Formula	Symmetry	Case	Functional	Remark	Result
the reaction SiHF* → SiF* + H* on Pt(111)	-	-	r2SCAN+rVV10//rev-vdW-DF2	not checked against measurements	reaction energy for separately adsorbed reactants and products -1.06 eV
(0001)-oriented 4H-SiC with a single OH attached to every outermost silicon atom	-	C atom (in C8H26N4Zr; bonded to 3 H and N; one of 8 alike) of reacted Zr(NMe2)4 (turned into C8H26N4Zr (with H2 from the slab, on O)), adsorbed at an areal density of 1.02/nm²	PBEsol ΔSCF on r2SCAN+rVV10 geometries	not checked against measurements; an idealized termination; other products may be lower	carbon 1s core-level binding-energy shift relative to gas-phase TDMAZ C bonded to 3 H and N, averaged over 8 atoms -0.59 eV
GaF3(01-12) at its fivefold site	-	ligand transfer F* + HBr → Br* + HF, which hands Br to a top Ga atom (originally bonded to 5 F), 2.01 nm² cell	RPBE//r2SCAN+rVV10	r2SCAN+rVV10 missed its lab check on barriers; a higher saddle may lie on the way; a lower path may exist; the saddle covers only a later part of the step; the saddle covers only part of the step	reverse activation barrier relative to the adsorbed products 0.96 eV
gas-phase dissociative electron attachment e⁻ + Sb(NEtMe)2(OH) → Sb(NEtMe)2⁻ + OH	-	-	ωB97M-V//ωB97X-D3(BJ)	not checked against measurements	thermochemical threshold at 0 K 2.52 eV
a-In-Zn-O (cation ratio In:Zn = 5:1)	-	In atom (neighbours O at 2.13, 2.17, 2.19, 2.20 and 2.37 Å; H at 1.91 Å; nearest metal Zn at 2.75 Å; 1.91 Å from the defect) at interstitial H (charge -1; as H on metal; nearest metals In at 1.9 Å, In at 1.9 Å, In at 3.2 Å, In at 3.2 Å and In at 3.5 Å)	LAK on r2SCAN geometries	such values missed their lab check, which had only other elements; a learned potential made the glass; usually not the lowest form at this charge; includes a lasting rearrangement of the glass	¹¹⁵In NMR quadrupolar coupling parameter C_Q 192 MHz; quadrupolar asymmetry parameter ηQ 0.69
pristine (110) face of RuAl	-	ordered monolayer of the carboxylic acid C13H10O2 (R-COOH → RCOO* + ½ H2, R = biphenyl-4-yl), Γ = 3.19 molecules nm⁻², 2/cell	rev-vdW-DF2	this kind of calculation missed its lab check; r2SCAN+rVV10's magnetism here may be an artefact	adlayer thickness from the outermost atom of the uncoated surface to that of the adsorbates, disregarding hydrogen 8.3 Å
elementary step OC(O)CHCO* + * → CHC(O)O* + CO* on Rh(100)	-	-	r2SCAN+rVV10//rev-vdW-DF2	the same calculation in rev-vdW-DF2 missed its lab check	activation energy (Ea) relative to the adsorbed reactant state 1.09 eV
ZrO₂:(La,Nb) in the polar Pca2₁ phase, on 6.25% and 6.25% of cation sites respectively	-	uniform cation-plane-crossing switching path through Pbcm (oxygen crosses), (001) film, ε_biax = -2%, one quasirandom Zr₂₈La₂Nb₂O₆₄ cell	r2SCAN+rVV10	-	mean anion displacement relative to the cations 0.707 Å; path-averaged Z* per anion -1.95 e
clean amorphous Al₂O₃ surface	-	Cl atom (bonded to Si, and to Al of the surface) of intact adsorbed SiH2Cl2, adsorbed at an areal density of 0.90/nm²	HSE06 ΔSCF on r2SCAN+rVV10 geometries	not checked against measurements; one small patch, and a learned potential made the glass; at best metastable, as a reacted form is lower	Cl 2p3/2 binding energy shift relative to Cl bonded to Si in gas-phase SiH₂Cl₂ 0.38 eV
ferroelectric Pca2_1 ZrO₂(001) film sandwiched between Mo(110) electrodes under short-circuit conditions	-	8 cation planes thick, bcc Mo strained to fit the film, abrupt single-domain model, polarization counted from cubic fluorite, with 1/2 O removed and 1/2 N added for each outermost cation at its top interface, polarized away from the top interface, at the interface that the polarization points toward	r2SCAN+rVV10	not checked against measurements; the film reconstructed here	number of contacts from film O to electrode Mo, normalized by interface area 12.5 per nm²; closest O(film)···Mo(electrode) contact 2.10 Å; average O–Mo contact length (O in the film, Mo in the electrode) 2.18 Å; number of contacts from film Zr to electrode Mo, normalized by interface area 28.8 per nm²; closest Zr(film)···Mo(electrode) contact 2.79 Å; average Zr–Mo contact length (Zr in the film, Mo in the electrode) 3.24 Å
cubic ZnTe (zinc telluride)	F4̄3m, No. 216	Sn incorporated on the Zn sublattice (SnZn), total magnetic moment 1 μB for q = +1 and 0 μB for q = 0	HISS	-	configuration coordinate displacement ΔQ for the +1/0 transition 3.40 amu^½ Å; maximum displacement of any atom between the q = +1 and q = 0 geometries 0.14 Å
a-InGaZnO (In:Ga:Zn = 2:1:3)	-	In atom (neighbours O at 2.09, 2.14, 2.18, 2.23 and 2.24 Å; nearest metal Zn at 2.96 Å; 5.12 Å from the defect) at an O vacancy with one H 3.5 Å away (charge 0; as H on metal; the missing O was bonded to 1 Ga and 3 Zn; the metals nearest to the vacant site are Zn at 1.6 Å, Zn at 2.0 Å, Zn at 2.0 Å, Zn at 2.2 Å and Zn at 3.2 Å)	HSE06 on r2SCAN geometries	not checked against measurements; a learned potential made the glass; this method's Ga and In couplings were 30 to 70% too small in two measured radicals; the isotropic part lacks core polarization; this form is never the stable one in HSE06	isotropic ¹¹⁵In HFCC 92.0 MHz; smallest-magnitude eigenvalue of the In-115 hyperfine matrix 90.0 MHz; intermediate-magnitude principal value of the ¹¹⁵In hyperfine tensor 90.0 MHz; principal value of A(¹¹⁵In) with the largest magnitude 95.0 MHz
gas-phase ion-pair formation e⁻ + ScCl2(OtBu) → ScCl2⁻ + OtBu⁺ (rearranged) + e⁻	-	-	B2GP-PLYP-D3(BJ)//ωB97X-D3(BJ)	not checked against measurements	thermochemical threshold at 0 K 9.66 eV
zinc-blende GaSb	F-43m	interstitial Ar, with the pure elements as reservoirs	rev-vdW-DF2 with HSE06 band edges	an unsure finite-size correction; a lower state may be missing; not checked against measurements	defect formation energy with EF halfway between the VBM and CBM 3.06 eV; q minimizing the formation energy E_f(q) at EF = Eg/2 above the VBM 0.00 e
β-silicon nitride	-	Hf–Hf defect pair (HfSi–HfSi), charge -1, spin 1/2, about C1 symmetry, nucleus: Si with 4 N at 1.68 to 1.75 Å, 3.0 Å from the atom with the most spin	HSE	the isotropic part lacks core polarization	isotropic part of the ²⁹Si hyperfine tensor -2.77 MHz; b(²⁹Si) (A∥ = a + 2b) -2.97 MHz
NH₂ adsorbed on fluorinated bixbyite In₂O₃(111) with 10.1 F per nm²	-	associative (non-dissociative) adsorption at 0.56 nm⁻²	r2SCAN+rVV10	a self-trapped state could be lower; the gap nearly closes, so it's sensitive to the cell and method; one of several forms of this termination; a bond of the surface opens	shortest bond from adsorbate N to surface In 2.24 Å; shortest bond from adsorbate N to surface O 1.45 Å; largest Δd(N-H) on adsorption -0.006 Å
atomic N adsorbed on bare anatase TiO2(001)	-	areal density of adsorbates: 0.78 nm⁻²	rev-vdW-DF2//r2SCAN+rVV10	not checked against measurements; the real surface's reconstruction is left out; the surface is metastable, as it has a lower form; a bond of the surface opens	ΔE_ads (negative means binding) -3.21 eV; Ead referenced to 0.5 N₂ 1.95 eV
cubic GaAs (gallium arsenide)	F4̄3m, No. 216	silicon replacing gallium at the arsenic core of the Lomer edge dislocation, Burgers vector 1/2⟨110⟩, line along ⟨110⟩, glide plane (001), core structure: 5/7 ring, one defect per 16.0 Å of line	dielectric-dependent r2SCAN hybrid on r2SCAN geometries	the same calculation in r2SCAN missed its lab check in Si; includes the potential of a charged line, which depends on the cell; the crystal between the cell's cores is strongly sheared	binding energy to the dislocation in charge state +1 (positive = attractive) 0.22 eV
initially bare Al(100), then modified (added F: 3.1 per nm²)	-	recoil ejection of F from the surface, kick along the outward normal to the F atom, which has 1 F-Al bond to the surface and is outermost, 1.27 nm² cell at 0 K, one trajectory after a recoil of 8.192 eV	r2SCAN molecular dynamics	-	largest force drawing F back toward the surface 4.67 eV/Å; outward z-displacement of F at max. force 0.45 Å; trajectory angle to the surface normal upon detachment of the fluorine 5 degrees; lateral kinetic energy of the F atom as it clears the surface 0.01 eV; lattice kinetic energy as the departing F atom clears the slab 0.55 eV; maximum slab-atom displacement d_max as the F clears the surface 0.62 Å
(001)-oriented polar orthorhombic ZrO₂ (space group Pca2_1) between short-circuited carbon-terminated TaC(111) electrodes	-	d = 8 cation planes, B1-phase TaC strained to be commensurate with the film, one domain, abrupt junctions, P referred to the cubic fluorite parent phase	LDA on r2SCAN+rVV10 geometries	the same calculation in r2SCAN+rVV10 missed its lab check; an electrode reconstructed; includes any change in the interface's bonding	n-type Schottky barrier for P away from the electrode relative to P toward it -0.35 eV
clean Cu(111)	-	C atom (in C10H10La; bonded to H, 2 C and La; one of 10 alike) of reacted LaCp3 (split into C10H10La (on Cu) and C5H5 (on Cu)), adsorbed at an areal density of 1.14/nm²	r2SCAN ΔSCF on r2SCAN+rVV10 geometries	not checked against measurements; other products may be lower; a charge-transfer final state, so the main line may lie higher	core-level C 1s binding-energy shift (relative to C bonded to H, 2 C and La in gaseous LaCp3, after adding the adsorbate-free surface's work function) -0.14 eV; final-state (screening) part of the C 1s shift (relative to C bonded to H, 2 C and La in gaseous LaCp3, after adding the adsorbate-free surface's work function) -1.51 eV
h-boron nitride	P6₃/mmc, No. 194	Al–vacancy defect pair (AlB–VN), at the measured lattice, charge 0, spin 1/2, about C2 symmetry, nucleus: B with 3 N at 1.44 Å, 2.47 Å from the atom with the most spin, mean of 2 alike	DD-PBE0 on HSE06 geometries	-	isotropic hyperfine parameter a for ¹¹B 14.3 MHz; A_dip(¹¹B) (A∥ = A_iso + 2A_dip) 1.72 MHz; nuclear quadrupole coupling constant of ¹¹B 3.75 MHz; Voronoi spin population of the atom 0.012 electrons
gas-phase dissociative ionization e⁻ + ScCl2(NEt2) → ScCl(NEt2) + Cl⁺ + 2 e⁻	-	-	CCSD(T)//ωB97X-D3(BJ)	not checked against measurements	thermochemical threshold at 0 K 18.36 eV
chlorine-covered germanium (001) 2×1 surface	-	reaction PH3(g) + Cl* → PH2* + HCl(g) (exchange with a surface group; the two bonds swap partners) at a surface Sn atom next to Ge, in-plane supercell area 2.56 nm²	transition-state theory on ωB97M-V//r2SCAN+rVV10	not checked against measurements	lg(r/s⁻¹) per free surface site, gas → TS, 1 Torr, 300 °C -3.3; lg(r/s⁻¹) per free surface site, gas → TS, 1 Torr, 400 °C -2.5; lg(r/s⁻¹) per free surface site, gas → TS, 1 Torr, 500 °C -1.8